Calculated properties

C [Fd-3m, cubic], Al–O complex (Al_C–O_C), charge -2, spin 1/2, about C1 symmetry, nucleus: C with 3 C at 1.47 to 1.54 Å and 1 Al at 2.21 Å, 2.92 Å from the atom with the most spin; HSE06; principal ¹³C hyperfine value (smallest in size) 24.6 MHz; principal ¹³C hyperfine value (middle in size) 25.0 MHz; principal ¹³C hyperfine value (largest in size) 39.2 MHz; core-polarization part of the isotropic ¹³C hyperfine coupling -4.66 MHz